Simulation summary

We ran DFT-PBEsol on a (10-10)-oriented surface of hafnium iridium aluminum silicide Hf3IrAl3Si2 in P-62m (t_film = 5.7 Å) and found that its density of states within about 0.2 eV of the Fermi level is 0.415 states/eV per atom.
When a film with its surfaces parallel to the (110) planes of intermetallic Zr2NbAg (thickness of about 7 Å, with substitution of the outermost Ag by Au) is calculated with HSE12s, the density of states within about 0.2 eV of the Fermi level is 1.140 states/eV per atom.
When a (001)-oriented surface of barium vanadium oxide Ba2VO4 in I4/mmm (t_film = 6.6 Å) is calculated with vdW-DF-cx, the density of states within about 0.2 eV of the Fermi level is 0.648 states/eV per atom, the spin polarisation near the Fermi level is 73.55 % and the largest spin moment on one atom is 0.617 μB.
When a (100)-oriented surface of strontium gold nitride Sr4Au2N in I4/mmm (t_film = 5.1 Å) is calculated with DFT-PBEsol, the density of states within about 0.2 eV of the Fermi level is 0.757 states/eV per atom.
We ran hybrid DFT (HSE06) on the (100) surface of Nb3Ru4Cu in I4/mmm (8.8 Å film) and found that its density of states within about 0.2 eV of the Fermi level is 0.449 states/eV per atom.
When the yttrium manganese carbide YMnC2 in P63/mmc is calculated with HISS, the density of states within about 0.2 eV of the Fermi level is 0.211 states/eV per atom, the spin polarisation near the Fermi level is -25.48 % and the largest spin moment on one atom is 3.438 μB.
When a (110)-oriented surface of intermetallic AgIn8 in I4/mmm (t_film = 13.9 Å) is calculated with DFT-PBEsol, the density of states within about 0.2 eV of the Fermi level is 0.425 states/eV per atom.
When a (110)-oriented surface of intermetallic ZrAg4 in I4/m (t_film = 18.5 Å) is calculated with hybrid DFT (HSE06), the density of states within about 0.2 eV of the Fermi level is 0.263 states/eV per atom.
We ran OFR2 on a (110)-oriented surface of intermetallic AuAgIn in I4mm (t_film = 9.0 Å) (remark: doubtful) and found that its density of states within about 0.2 eV of the Fermi level is 0.286 states/eV per atom.
We ran DFT-PBEsol on a (100)-oriented surface of intermetallic Zr4RhGa in I422 (t_film = 16.6 Å) and found that its density of states within about 0.2 eV of the Fermi level is 1.002 states/eV per atom.
When ordered Zr2.5Ti0.5Zn2 in P4/mmm is calculated with HSE12, the density of states within about 0.2 eV of the Fermi level is 0.464 states/eV per atom.
We ran GAM on a (11-20)-oriented surface of intermetallic Pd3Au2In2Sn in R3m (t_film = 4.4 Å) (remark: doubtful) and found that its density of states within about 0.2 eV of the Fermi level is 0.577 states/eV per atom.
We ran DFT-PBEsol on a (11-20)-oriented surface of intermetallic Hf2NiCu3Ga2 in P3m1 (t_film = 4.1 Å) and found that its density of states within about 0.2 eV of the Fermi level is 0.701 states/eV per atom.
When intermetallic Ta8Co in I4/mmm is calculated with hybrid DFT (HSE06), the density of states within about 0.2 eV of the Fermi level is 0.744 states/eV per atom.
We ran DFT (LDA) on intermetallic MoCr in Pm-3m and found that its density of states within about 0.2 eV of the Fermi level is 0.655 states/eV per atom and its mean Fermi velocity is 4.863 10⁵ m/s.
We ran DFT (r2SCAN) on a film with its surfaces parallel to the (110) planes of intermetallic RhNiCuGa (thickness of about 8 Å, with substitution of the outermost Cu by Au) (remark: doubtful) and found that its density of states within about 0.2 eV of the Fermi level is 0.643 states/eV per atom.
When the (110) surface of TiRuPtAl in P4mm (8.9 Å film) is calculated with hybrid DFT (HSE06), the density of states within about 0.2 eV of the Fermi level is 0.186 states/eV per atom.
When a (11-20)-oriented surface of titanium rhodium nickel antimonide Ti2RhNiSb2 in R3m (t_film = 4.2 Å) is calculated with DFT (LDA), the density of states within about 0.2 eV of the Fermi level is 0.821 states/eV per atom, the spin polarisation near the Fermi level is 54.96 % and the largest spin moment on one atom is 0.544 μB.
When a (11-20)-oriented surface of zirconium gallium carbide Zr2GaC in R3m (t_film = 9.9 Å) is calculated with r²SCAN+SOC, the density of states within about 0.2 eV of the Fermi level is 0.568 states/eV per atom.
When a (001)-oriented surface of intermetallic Sc5TiIn6 in Immm (t_film = 19.9 Å) is calculated with hybrid DFT (HSE06), the density of states within about 0.2 eV of the Fermi level is 0.424 states/eV per atom, the spin polarisation near the Fermi level is 19.43 % and the largest spin moment on one atom is 1.567 μB.
We ran PBEsol+SOC on a (101)-oriented surface of uranium copper antimonide UCuSb2 in P4/nmm (t_film = 3.9 Å) and found that its density of states within about 0.2 eV of the Fermi level is 1.802 states/eV per atom, its largest spin moment on one atom is 2.086 μB and its largest orbital moment on one atom, in size is 3.437 μB.
We ran WC on the barium gold gallium silicide BaAu2GaSi in P4/nmm and found that its density of states within about 0.2 eV of the Fermi level is 0.451 states/eV per atom.
When a film with its surfaces parallel to the (110) planes of intermetallic Ir2ZnAl (thickness of about 13 Å, with substitution of the outermost Ir by Co) is calculated with DFT-PBEsol (remark: doubtful), the density of states within about 0.2 eV of the Fermi level is 0.846 states/eV per atom.
We ran hybrid DFT (HSE06) on a (100)-oriented surface of scandium rhodium copper silicide ScRhCuSi2 in I-4m2 (t_film = 3.8 Å) and found that its density of states within about 0.2 eV of the Fermi level is 0.459 states/eV per atom.